Calculated properties

WMoO6, sheet, -1% biaxial strain in its plane
functional: PBE0@PBE
remark: doubtful
EA: 6.84 eV

zinc diiodide (ZnI2), two-dimensional (2D) nanosheet
functional: vdW-DF-C09
EA: 4.00 eV

GeBi2Se4, two-dimensional (2D) nanosheet
functional: HSE12s
remark: doubtful
EA: 4.79 eV

ScSbSe3, sheet, +0.8% biaxial strain in its plane
functional: LAK
remark: doubtful
EA: 5.18 eV

tin monoselenide (SnSe), two-dimensional (2D) nanosheet
functional: DFT-PBEsol
EA: 3.51 eV

ScGeBiTe4, two-dimensional (2D) nanosheet
functional: DFT-HSE06
remark: doubtful
EA: 4.92 eV

bismuth oxide iodide (BiOI), two-dimensional (2D) nanosheet, in-plane εxx = εyy = +1.5%
functional: DFT-r2SCAN
EA: 4.95 eV

CuCl2, sheet
functional: DFT-r2SCAN
EA: 6.29 eV

TiSn3Se8, two-dimensional (2D) nanosheet, +0.75% in-plane uniaxial strain perpendicular to the shortest lattice vector
functional: r2SCAN+D3(BJ)
EA: 5.89 eV

SnMgSSe, sheet
functional: DFT-r2SCAN
remark: doubtful
EA: 4.03 eV

Ti2SSe3, two-dimensional (2D) nanosheet, at the lattice parameters of Sn2SSe3
functional: DFT-r2SCAN
remark: doubtful: the cells may differ in a second way, such as a distortion that only some of them made, so their differences needn't come from the stated change
EA: 5.46 eV

CdSnSeTe, two-dimensional (2D) nanosheet, in-plane εxx = εyy = +1%
functional: DFT (LDA)
remark: doubtful
EA: 4.62 eV